Q: What does RPBE give for a Si DB backed by three O atoms near the Si0.5Ge0.5(001)/SiO2 interface, Si0.5Ge0.5 strained to Si (3.6 Å into the amorphous SiO2 from interface 2, total charge 0, reaction: Si-H + H2O → Si-OH + H2) (remark: one path at one site in one model; an end point may not be fully relaxed; the products have a lower arrangement; not checked against measurements)?
A: The reverse activation energy is 1.81 eV and the reaction energy ΔEr (EFS − EIS) is -0.41 eV.

Task: estimate the ωB97X-D3(BJ) result for the formation of RuHCl2I(CO)2 from RuCl2(CO)2 and HI by gas-phase oxidative addition.
Answer: I–H distance in the product (broken bond) 2.29 Å, Mayer bond order of the broken I-H bond in the product 0.07, new Ru–I bond length in the product 2.65 Å, Mayer bond order of the new Ru-I bond in the product 1.02, new Ru–H bond length in the product 1.55 Å and Mayer bond order of the new Ru-H bond in the product 0.82

Q: What does TASK on r2SCAN geometries give for 3C-SiC (F-43m) with V on 3.12% of the Si sites (1.5×10²¹ cm⁻³) (periodic array of neutral dopants, at the undoped r2SCAN lattice, site symmetry -42m, no spin-orbit coupling) (remark: not checked against measurements; another form is close in energy, and other methods may prefer it)?
A: The calculated average position of the spin-majority impurity-derived gap band with respect to the valence band top is 1.42 eV, the calculated minimum energy E_min of the impurity-derived majority-spin gap states (vs. VBM) is 1.33 eV, the calculated majority-spin in-gap impurity band maximum above the valence band edge is 1.49 eV, the electron filling of the in-gap majority-spin dopant band is 100 %, the V contribution to the majority-spin impurity band in the band gap is 82 % and the percentage of the dopant-induced majority-spin band in the gap residing on the atoms next to vanadium is 4 %.

Q: What does r2SCAN molecular dynamics give for the recoil ejection of HfCl2 from the surface of amorphous HfO2 with 6.7 OH per nm², then modified (added HCl: 5.0 per nm²) (centre-of-mass kick of 7.127 eV on HfCl2 along the outward normal, anchored by 4 Hf-O and 1 Hf-Cl bonds, Hf 1.85 Å under the highest atom, 1.19 nm² cell, 0 K, one trajectory, fragment defined as the kicked atoms plus attached ligands, excluding any that came off) (remark: may be off, as the trajectory didn't conserve energy well; a learned potential made the glass)?
A: The backward pull on the departing fragment at 23.8 fs is 5.26 eV/Å, the backward pull on the departing fragment at 52.3 fs is 4.37 eV/Å, the backward pull on the departing fragment at 94.3 fs is 2.41 eV/Å, the backward pull on the departing fragment at 158.8 fs is -0.03 eV/Å, the backward pull on the departing fragment at 229.3 fs is 0.85 eV/Å and the backward pull on the departing fragment at 307.3 fs is 0.20 eV/Å.